Relaxed structures from a DFT study of In on P's site near the interface of Al2O3 on In-terminated InP(001)

They can include metastable forms and reference structures, such as a clean host or a free molecule. Learned potentials proposed many of the starting structures, and made any amorphous part.

A periodic cell (Al116H4In113O196P95, charge +3, net moment 1 μB), relaxed in HSE06:
524
Lattice="11.8136 11.8136 0 -11.8136 11.8136 0 0.3338 0.4991 31.6408" pbc="T T T"
In -5.355 5.617 0.016
O -4.247 10.636 0.015
O 7.522 10.592 0.009
In -11.414 11.95 0.002
In -5.396 17.424 0.03
In -2.824 3.034 0.211
In 2.674 3.223 0.196
In -0.236 6.202 0.172
In -2.835 14.842 0.189
In 2.706 15.047 0.205
In -0.21 18.03 0.155
In -5.852 11.871 0.345
In 5.964 11.879 0.342
In -2.982 9.146 0.627
In 8.812 9.123 0.611
In -8.916 9.143 0.938
In 2.888 9.132 0.945
P 4.43 4.702 1.521
P 4.519 16.47 1.509
P -1.526 4.627 1.725
P -4.495 7.428 1.73
P 7.285 7.416 1.733
P 10.49 10.707 1.691
P 7.383 13.526 1.677
P -4.445 13.554 1.692
P -1.522 16.44 1.695
P 1.461 1.659 1.804
P 1.373 7.418 1.827
P -1.279 10.718 1.754
P 1.49 13.461 1.808
P 1.395 19.225 1.826
P 4.506 10.648 2.024
P -7.303 10.658 2.031
In -2.937 12.005 3.109
In 8.93 12.05 3.149
In -6.042 15.025 3.071
In 0.031 15.027 3.109
In 5.898 15.03 3.127
In 3.173 17.912 3.112
In -0.027 3.156 3.189
In -2.982 6.07 3.238
In 3.035 6.062 3.205
In -0.038 9.078 3.233
In -2.964 17.895 3.184
In -0.022 20.956 3.162
In -5.838 8.976 3.267
In 5.953 8.97 3.286
In -8.91 12.115 3.36
In 2.934 12.106 3.377
P 1.636 16.425 4.587
P -4.542 16.481 4.646
P -1.501 19.433 4.631
P -1.495 1.715 4.716
P -4.451 4.606 4.718
P 1.512 4.605 4.67
P -7.369 7.586 4.75
P -1.478 7.561 4.7
P 4.405 7.581 4.75
P -10.344 10.521 4.744
P -4.352 10.543 4.691
P 1.482 10.519 4.747
P 7.459 10.53 4.656
P 4.515 13.547 4.724
P -7.337 13.557 4.741
P -1.411 13.625 4.814
In -3.514 14.597 5.859
In 0.235 18.129 5.882
In -5.952 11.925 6.148
In -0.008 0.232 6.166
In -2.953 3.165 6.2
In 2.94 3.165 6.201
In -5.865 6.11 6.196
In 0.04 6.097 6.151
In 5.847 6.1 6.224
In -2.919 9.039 6.184
In -8.853 9.074 6.197
In 2.949 9.063 6.231
In 8.916 9.109 6.173
In 0.021 11.954 6.237
In 5.986 12.012 6.151
In 3.065 15.005 6.192
In -0.727 15.563 6.818
P 7.39 7.614 7.622
P 4.473 10.556 7.642
P 1.482 1.679 7.67
P -1.449 4.644 7.652
P 4.404 4.637 7.698
P -4.405 7.598 7.675
P 1.483 7.577 7.681
P -7.387 10.519 7.696
P -1.461 10.509 7.692
P 10.353 10.565 7.672
P 1.538 13.499 7.655
P 7.41 13.484 7.683
P 4.479 16.463 7.697
P 1.491 19.391 7.677
P -4.511 13.385 7.76
In 0.012 3.17 9.145
In -2.906 6.124 9.139
In 2.992 17.916 9.141
In 0.014 20.914 9.12
In 2.95 6.125 9.178
In -5.889 9.046 9.163
In 0.024 9.041 9.175
In 5.907 9.102 9.166
In -2.917 11.943 9.185
In -8.861 12.029 9.154
In 3.038 11.992 9.188
In 8.89 12.035 9.171
In -5.963 14.983 9.165
In 5.96 14.977 9.163
In -3.215 18.228 9.445
In 0.156 14.732 9.45
P 1.471 4.659 10.635
P 4.475 7.571 10.632
P 7.418 10.54 10.634
P 1.489 10.553 10.626
P -7.385 13.497 10.647
P 4.464 13.521 10.636
P 10.376 13.5 10.639
P -4.418 16.412 10.65
P 7.43 16.474 10.621
P 4.452 19.374 10.637
P 1.475 22.36 10.625
P -1.445 7.58 10.652
P -4.421 10.517 10.653
P -1.491 13.39 10.744
P 1.497 16.483 10.655
P -1.402 19.42 10.666
In 2.946 3.188 12.097
In -2.931 9.037 12.126
In 2.958 9.042 12.075
In -5.863 12.048 12.11
In 11.836 12.029 12.148
In 5.971 12.059 12.112
In 2.994 14.99 12.127
In 8.919 15.013 12.096
In 5.97 17.933 12.137
In 2.946 20.856 12.064
In 0.025 6.121 12.164
In 5.932 6.13 12.181
In 8.881 9.093 12.152
In 0.049 11.947 12.234
In -2.897 14.996 12.164
In 0.029 17.917 12.203
P -7.378 10.523 13.476
P 4.451 10.53 13.473
P 1.476 1.755 13.589
P -1.435 4.63 13.633
P 4.451 4.621 13.587
P -4.349 7.56 13.643
P 1.501 7.622 13.623
P 7.477 7.564 13.638
P -1.499 10.496 13.645
P 10.341 10.545 13.62
P -4.39 13.545 13.581
P 1.486 13.565 13.597
P 7.446 13.565 13.562
P 4.472 16.454 13.588
P 1.499 19.437 13.627
P -1.435 16.437 13.658
In -8.8 12.047 14.919
In 3.029 12.041 14.931
In -5.845 9.156 14.97
In 5.973 9.162 14.975
In 2.984 6.105 15.056
In -0.051 9.005 15.146
In -2.918 12.082 15.083
In 8.896 12.099 15.073
In -5.892 14.976 15.091
In 5.936 14.976 15.08
In 2.992 17.917 15.057
In -0.056 20.843 15.132
In 0.015 3.185 15.176
In -2.877 6.059 15.177
In 0.025 14.984 15.198
In -2.881 17.885 15.195
P 4.593 7.577 16.434
P 1.393 10.735 16.381
P 4.59 19.392 16.439
P 1.39 22.554 16.382
P -4.558 10.752 16.473
P 7.263 10.76 16.468
P -7.186 13.265 16.454
P 4.638 13.272 16.454
P 1.549 4.687 16.593
P -1.425 13.445 16.649
P 10.39 13.456 16.643
P -4.409 16.387 16.64
P 7.408 16.387 16.639
P 1.553 16.502 16.596
P -1.341 7.434 16.744
P -1.334 19.262 16.737
In 2.95 9.103 17.453
In 2.947 20.921 17.451
In -3.014 9.108 17.556
In 8.801 9.115 17.555
In -8.775 14.74 17.661
In 3.042 14.738 17.662
In -5.508 6.438 17.971
In 6.304 6.442 17.974
In 0.305 0.448 18.189
In 0.315 12.253 18.193
In -2.993 14.786 18.161
In 8.82 14.788 18.159
O 1.468 7.946 18.363
O 1.466 19.763 18.363
In 0.453 6.163 18.462
In -5.777 12.15 18.479
In 6.038 12.152 18.479
In 0.462 17.977 18.468
O -4.543 8.113 18.608
O 7.273 8.116 18.606
O 1.491 2.037 18.778
O 1.492 13.85 18.777
O -4.05 13.205 19.142
O 7.764 13.205 19.142
O -7.395 15.127 19.152
O 4.419 15.128 19.153
H -2.215 4.055 19.257
O -9.14 10.129 19.301
O 2.672 10.127 19.301
H -2.213 15.87 19.253
O -3.196 10.219 19.367
O 8.618 10.221 19.367
O 3.375 5.996 19.67
O -7.514 12.49 19.746
O 4.298 12.49 19.745
O 3.369 17.807 19.671
Al 1.292 8.988 19.756
O -6.187 10.26 19.814
O 5.626 10.261 19.811
Al 1.293 20.807 19.755
O 0.684 4.605 19.904
Al -4.69 9.295 19.935
Al 7.125 9.296 19.935
O 0.684 16.416 19.906
Al 4.576 4.814 20.001
O -0.411 9.345 20.013
Al 4.574 16.628 20.002
O -5.759 17.629 19.964
O 6.05 17.631 19.964
O -0.41 21.159 20.013
O -0.305 11.79 20.097
O 11.508 11.791 20.096
Al 1.1 2.923 20.241
Al 1.1 14.735 20.242
Al -1.731 10.655 20.343
Al 10.083 10.656 20.344
Al -7.857 10.842 20.32
Al 3.956 10.842 20.319
O -0.112 6.949 20.632
O -0.112 18.76 20.63
Al -7.461 14.04 20.742
Al 4.352 14.04 20.743
O -0.431 2.472 20.99
Al -3.87 13.223 20.958
Al 7.944 13.224 20.958
O -0.431 14.284 20.992
Al 3.068 6.806 21.143
O 2.247 8.323 21.101
O -5.586 13.977 21.116
O 6.227 13.977 21.116
Al 3.066 18.62 21.143
O 2.245 20.137 21.1
O 2.575 2.94 21.227
O 2.575 14.753 21.229
O -2.311 12.259 21.341
O 9.503 12.259 21.342
Al 0.424 5.501 21.393
O -4.679 8.23 21.399
O 7.134 8.23 21.397
Al 0.424 17.313 21.395
Al -5.635 6.707 21.534
Al 6.179 6.707 21.534
Al -0.875 8.339 21.513
Al -0.875 20.152 21.512
O -2.275 9.552 21.635
O -7.074 15.819 21.582
O 4.739 15.819 21.582
O -2.276 21.364 21.634
O -3.305 14.872 21.676
O 8.508 14.872 21.676
Al -0.476 12.622 21.809
Al 11.336 12.624 21.811
O -8.661 10.651 21.977
O 3.152 10.651 21.976
Al -1.582 3.259 22.119
O 2.089 5.651 22.128
O 4.522 6.921 22.14
O -4.534 11.947 22.137
O 7.279 11.946 22.135
Al -1.582 15.071 22.121
Al -5.145 15.479 22.107
Al 6.668 15.479 22.108
O 2.088 17.465 22.129
O 4.522 18.735 22.139
O -7.566 12.977 22.331
O 4.247 12.977 22.33
O -0.909 4.885 22.394
O -0.91 16.698 22.394
O -10.606 12.72 22.54
O 1.208 12.72 22.541
O -4.903 17.245 22.538
O 6.91 17.246 22.538
Al 3.04 4.08 22.595
O -1.985 7.384 22.647
Al 2.134 9.261 22.619
Al 3.041 15.894 22.596
O -1.985 19.196 22.646
Al 2.134 21.074 22.619
Al -3.376 8.567 22.706
Al 8.438 8.566 22.704
O 0.319 9.056 22.684
O 0.319 20.868 22.683
Al -5.887 12.887 22.789
Al 5.926 12.887 22.787
Al -2.895 11.503 23.017
Al 8.918 11.502 23.016
Al -8.993 12.139 22.987
Al 2.821 12.139 22.988
O -1.002 11.464 23.221
O 10.811 11.462 23.221
O -0.877 2.281 23.424
O -0.877 14.098 23.428
Al -1.569 6.018 23.645
O -5.334 14.486 23.555
O 6.478 14.486 23.555
Al -1.569 17.83 23.645
O 1.576 3.73 23.764
O 4.125 4.782 23.848
O 2.864 8.115 23.785
O 1.577 15.544 23.766
O 4.127 16.595 23.847
O 2.863 19.927 23.784
Al 0.998 2.041 23.949
Al 3.788 6.582 23.949
O -3.312 9.971 23.891
O 8.499 9.97 23.889
Al 0.997 13.854 23.949
Al 3.79 18.396 23.949
Al -0.063 10.226 23.977
Al -0.064 22.038 23.976
O -4.25 7.695 24.058
O 7.562 7.694 24.056
Al -4.53 5.98 24.218
O 1.768 10.35 24.22
O -3.038 12.917 24.164
O 8.774 12.915 24.162
Al -4.53 17.791 24.217
O 1.767 22.162 24.219
O -2.88 5.17 24.436
O -2.88 16.981 24.437
O -9.07 13.083 24.518
O 2.743 13.084 24.518
O -0.104 6.367 24.587
O -5.72 12.255 24.556
O 6.092 12.254 24.553
O -0.102 18.178 24.587
Al -4.539 13.553 24.79
Al 7.273 13.552 24.79
Al 1.157 5.099 24.875
O 5.234 6.815 24.938
Al 1.16 16.912 24.877
O 5.235 18.629 24.938
Al -1.569 13.44 25.091
Al 10.243 13.437 25.089
Al 2.389 9.001 25.242
Al 2.389 20.814 25.241
Al -3.661 8.948 25.333
Al 8.151 8.946 25.33
O 0.209 1.437 25.41
O 2.603 5.933 25.397
O -0.831 9.56 25.413
O 0.21 13.251 25.412
Al -6.815 16.532 25.395
Al 5 16.533 25.395
O -5.048 16.602 25.418
O 6.766 16.602 25.417
O 2.607 17.744 25.397
O -0.833 21.369 25.409
O -5.482 9.587 25.65
O 6.33 9.585 25.648
O -2.379 7.57 25.775
O -2.379 19.379 25.771
Al -3.336 4.106 25.896
Al -0.444 7.775 25.875
Al -3.336 15.92 25.896
Al -0.444 19.587 25.872
O -1.652 3.303 25.953
Al -5.825 11.277 26.016
Al 5.986 11.275 26.012
Al -8.191 13.322 26.037
Al 3.622 13.324 26.037
O -1.65 15.119 25.96
Al -6.423 8.166 26.095
Al 5.389 8.165 26.095
O -7.288 14.91 26.12
O 4.524 14.912 26.12
O -4.054 14.297 26.26
O 7.758 14.297 26.259
O 1.251 8.331 26.372
O -8.089 8.814 26.352
O 3.724 8.814 26.355
O 1.25 20.142 26.371
O 0.998 4.313 26.468
O -2.117 12.26 26.494
O 9.695 12.255 26.492
O 1.001 16.127 26.473
O -7.312 11.915 26.71
O 4.499 11.914 26.707
O -3.199 9.687 26.949
O 8.613 9.68 26.947
Al -1.536 10.505 26.893
Al 10.276 10.501 26.89
Al 0.694 1.008 27.011
Al 0.695 12.826 27.013
Al 2.608 5.132 27.132
O 4.501 5.422 27.077
Al 2.617 16.944 27.131
O 4.508 17.235 27.079
Al -0.453 3.597 27.231
O -0.676 6.531 27.185
Al -2.433 6.596 27.237
O 0.231 11.2 27.239
Al -0.451 15.417 27.236
O -0.677 18.339 27.181
Al -2.433 18.405 27.232
O 0.232 23.006 27.227
O -5.22 7.531 27.324
O 6.589 7.528 27.326
O -9.487 13.345 27.286
O 2.327 13.35 27.287
O -3.134 5.008 27.44
O -4.967 12.078 27.381
O 6.844 12.074 27.375
O -3.138 16.82 27.442
Al -3.443 13.034 27.572
Al 8.369 13.029 27.57
Al 2.613 8.156 27.753
Al 2.618 19.97 27.751
Al -7.027 15.55 27.876
Al 4.793 15.55 27.878
O -0.348 2.009 28.055
O 1.982 6.48 28.118
O -0.347 13.828 28.061
O 1.992 18.292 28.113
Al 5.576 6.368 28.314
Al -3.983 8.763 28.325
Al 7.832 8.756 28.324
Al 5.586 18.182 28.314
O 3.044 3.87 28.381
O -0.926 9.371 28.394
O 3.049 15.686 28.387
O -0.927 21.182 28.39
Al 0.329 6.124 28.533
O 4.232 7.712 28.527
Al -6.505 12.318 28.475
Al 5.307 12.317 28.471
Al 0.34 17.943 28.523
O 4.237 19.526 28.525
O -6.985 13.992 28.601
O 4.83 13.991 28.598
O -5.612 16.452 28.624
O 6.211 16.451 28.625
O -2.864 7.388 28.702
O 8.704 14.435 28.741
O -2.862 19.193 28.699
O -0.169 4.444 28.808
O 2.002 9.588 28.839
Al 0.394 10.416 28.779
O -3.12 14.441 28.751
O -0.162 16.266 28.817
O 2.004 21.403 28.833
Al 0.394 22.229 28.771
Al -8.804 13.826 28.908
Al 3.013 13.827 28.909
Al -3.894 16.011 28.901
Al 7.933 16.008 28.901
O -5.365 9.723 28.992
O 6.45 9.714 28.994
O -2.773 12.028 29.025
O 9.032 12.023 29.028
O -8.175 12.025 29.28
O 3.635 12.025 29.279
Al -1.38 13.082 29.371
Al 10.425 13.084 29.368
Al -6.55 8.605 29.649
Al -1.638 8.328 29.694
Al 5.26 8.602 29.652
Al -1.638 20.13 29.689
O -0.226 7.082 29.815
O -0.186 18.924 29.8
O -3.096 9.466 29.873
O 8.724 9.461 29.867
Al -8.793 10.574 29.928
Al 3.023 10.573 29.931
Al -4.047 11.005 29.856
Al 7.754 10.995 29.852
O -0.154 11.76 29.867
O 6.332 12.163 29.945
O -0.152 23.574 29.853
O -5.733 7.061 29.997
O 6.072 7.055 30
O -5.475 12.164 29.952
O 1.704 2.193 30.139
O 1.701 14.001 30.139
Al 0.483 3.478 30.156
Al 0.493 15.297 30.16
O -3.693 4.754 30.625
O -3.721 16.562 30.634
O -0.977 2.479 30.73
O -7.62 9.476 30.691
O 4.191 9.472 30.695
O -0.973 14.297 30.733
H 4.253 14.731 30.892
H -7.548 14.761 30.903
O 1.216 4.708 31.206
O 1.231 16.517 31.222
O -9.741 10.883 31.371
O 2.074 10.885 31.374
O -1.306 8.351 31.477
O -1.36 20.086 31.48
In 0.755 12.461 31.634
